Calculated properties

Compound; Symmetry; Case; Theory; Result
trigonal In2Se; P-3m1; -; DFT-HSE06; computed electronic band gap 0.0 eV
In3VO6; R-3; (11-23) surface; DFT-r2SCAN; Ead of CO on a metal(loid) cation -0.87 eV
GaSnO2; R-3m; -; DFT-r2SCAN; "mass per unit volume 6.87 g cm⁻³; decomposition energy (negative if stable) 124 meV atom⁻¹; cohesion energy 4.43 eV atom⁻¹; N(EF) 0.10 per eV per atom"
cubic RbMgBO3; P213; -; DFT-r2SCAN; "mass per unit volume 3.36 g cm⁻³; decomposition energy (negative if stable) -1 meV atom⁻¹; cohesion energy 5.48 eV atom⁻¹"
Ta3Te4S2; C2/m; -; r²SCAN+rVV10; formation energy -0.7 eV atom⁻¹
tetragonal Cu9In11Se20; I-4; -; DFT-r2SCAN; magnetic moment 0.0 Bohr magnetons per atom
LaMg5Ir2; Immm; -; DFT-r2SCAN; atomic volume 21 Å³ per atom
tetragonal Ba3GeO5; P4/ncc; -; DD-r²SCANH with spin-orbit coupling; computed electronic band gap 6.0 eV
trigonal ZnWB4C16N16; P-3m1; -; r²SCAN+rVV10; atomic volume 15 Å³ per atom
BaGd2Te4; Pnma; -; DFT-HSE06; computed electronic band gap 1.5 eV
(20-1) monoclinic ordered Ga1.75Al0.25Se5 surface; Cm; -; r²SCAN+rVV10; surface energy 0.2 J m-2
hexagonal CoRh3Al10; P63/mmc; -; DFT-r2SCAN; "modulus of elasticity in shear 91 GPa; Young's modulus 226 GPa"
α-NaAlO2; -; -; r²SCAN+rVV10; magnetic moment 0.0 Bohr magnetons per atom
Cu3ScSe3; R-3; -; DFT-HSE06; "computed direct band gap 1.83 eV; computed band gap with SOC 1.54 eV"
Ga2Si2O7; C2/c; -; r²SCAN+rVV10; "mass per unit volume 4.26 g cm⁻³; decomposition energy (negative if stable) 23 meV atom⁻¹; cohesion energy 5.86 eV atom⁻¹"
orthorhombic Rb2Cd5As4; Cmcm; -; DFT-r2SCAN; "modulus of elasticity in shear 17 GPa; Young's modulus 46 GPa"